Formula & Space group & System & Method & Remark & Surface energy σ [J m⁻²] \\
\hline
PdRh$_{4}$Mg$_{5}$(110) surface & P4/mmm & 6.6 Å thick layer & MS1 & doubtful: it includes the strain energy of another functional's geometry & 1.7 \\
lead metastannate(11$\bar{2}$0) surface & R$\bar{3}$ & 8.2 Å thick layer & HSE12s+SOC & doubtful: it includes the strain energy of another functional's geometry & 0.7 \\
SnAu$_{2}$Ba(11$\bar{2}$0) surface & R$\bar{3}$m & 11.9 Å thick layer & MACE-MPA-0 (machine-learned potential) & - & 0.5 \\
In$_{2}$Zn$_{2}$YLa(11$\bar{2}$0) surface & P$\bar{3}$m1 & 7.0 Å thick layer & vdW-DF3-opt2 & doubtful: it includes the strain energy of another functional's geometry & 1.2 \\
Ge₃SSeTe(010) surface & Cm, no. 8 & film thickness 4.0 Å & r2SCAN meta-GGA & doubtful: it includes the strain energy of another functional's geometry & 0.1 \\
YRh2GaSi & P4/nmm & (100) surface, 6.1 Å film & HISS & doubtful: it includes the strain energy of another functional's geometry & 1.7 \\
Rh5Pt4 & I4/mmm & (001) surface, 7.7 Å film & DFT (PBEsol) & - & 2.5 \\
Ga$_{2}$In$_{2}$P$_{3}$As(010) surface & Cm & 6.0 Å thick layer & DFT (PBEsol) & - & 0.7 \\
BaCo2B2 & I4/mmm & (100) surface, 12.6 Å film & r2SCAN meta-GGA & - & 1.8 \\
Co$_{2}$CdF$_{6}$(10$\bar{1}$0) surface & P$\bar{3}$1m & 9.0 Å thick layer & r2SCAN+rVV10 & doubtful: it includes the strain energy of another functional's geometry & 1.0 \\
K$_{2}$HOBr(010) surface & P2$_{1}$/m & 8.4 Å thick layer & r2SCAN+D3(BJ)-ATM & - & 0.4 \\
Y2Sb & I4/mmm & (100) surface, 6.6 Å film & HISS+SOC & doubtful: it includes the strain energy of another functional's geometry & 0.9 \\
Cd$_{3}$Mg$_{2}$S$_{3}$Se$_{2}$(11$\bar{2}$0) surface & R3m & 4.1 Å thick layer & PBEsol+D3 & doubtful: it includes the strain energy of another functional's geometry & 0.6 \\
Ti$_{4}$C$_{2}$SSe(11$\bar{2}$0) surface & P$\bar{6}$m2 & 6.4 Å thick layer & r2SCAN+D3(BJ)-ATM & - & 2.4 \\
Ti$_{6}$NO$_{2}$(11$\bar{2}$0) surface & P$\bar{3}$1m & 10.2 Å thick layer & r2SCAN meta-GGA & - & 2.7 \\
copper indium sulfide(100) surface & Pnma & 19.2 Å thick layer & SOGGA & doubtful: it includes the strain energy of another functional's geometry & 0.5 \\
Zn$_{3}$Sr$_{2}$(110) surface & Cmce & 9.9 Å thick layer & PET-MAD-S 1.6 (machine-learned potential) & - & 0.6 \\
Ag$_{2}$LaCa$_{2}$Ge$_{2}$(11$\bar{2}$0) surface & R$\bar{3}$m & 6.8 Å thick layer & r2SCAN+SOC & doubtful: it includes the strain energy of another functional's geometry & 0.9 \\
Cu$_{2}$Au$_{4}$Ba$_{3}$(110) surface & C2/m & 8.5 Å thick layer & r2SCAN meta-GGA & - & 0.7 \\
rubidium ozonide(001) surface & P2$_{1}$/c & 7.4 Å thick layer & HSE06 hybrid DFT & doubtful: it includes the strain energy of another functional's geometry & 0.0 \\
RhTi$_{2}$C(11$\bar{2}$0) surface & R$\bar{3}$m & 5.9 Å thick layer & r2SCAN+SOC & doubtful: it includes the strain energy of another functional's geometry & 2.4 \\
Zn$_{5}$Sc$_{6}$Si(010) surface & Cmmm & 7.0 Å thick layer & PET-OMAD-S (machine-learned potential) & - & 1.4 \\
CuCo$_{3}$(11$\bar{2}$0) surface & R$\bar{3}$m & 6.1 Å thick layer & r2SCAN meta-GGA & - & 2.4 \\
Ag$_{2}$CaSiSe$_{4}$(100) surface & I222 & 10.6 Å thick layer & r2SCAN+D3(BJ) & doubtful: the cells may differ in a second way, such as a distortion that only some of them made, so their differences needn't come from the stated change & 0.4 \\
Ag$_{2}$Pd$_{5}$La(100) surface & I4/mmm & 6.2 Å thick layer & MACE-MPA-0 (machine-learned potential) & - & 1.1 \\
Fe3As & P63/mmc & (10-10) surface, 13.0 Å film & mBEEF & doubtful: it includes the strain energy of another functional's geometry & 0.8 \\
In3Al2N2P3 & Imm2 & (010) surface, 7.7 Å film & DFT (PBEsol) & - & 0.9 \\
LaBS$_{3}$(100) surface & P2$_{1}$/m & 20.1 Å thick layer & r2SCAN meta-GGA & - & 0.3 \\
La$_{5}$PSe$_{4}$(001) surface & I4/mmm & 15.0 Å thick layer & HSE06 hybrid DFT & doubtful: it includes the strain energy of another functional's geometry & 0.6 \\
AlGa$_{2}$InO$_{6}$(11$\bar{2}$0) surface & R$\bar{3}$ & 5.2 Å thick layer & r2SCAN meta-GGA & - & 1.3 \\
BiLaTe(100) surface & Pnma & 8.0 Å thick layer & MS1 & doubtful: it includes the strain energy of another functional's geometry & 0.9 \\
Pd$_{2}$SrSb(100) surface & Pnma & 11.6 Å thick layer & HISS+SOC & doubtful: it includes the strain energy of another functional's geometry & 1.0 \\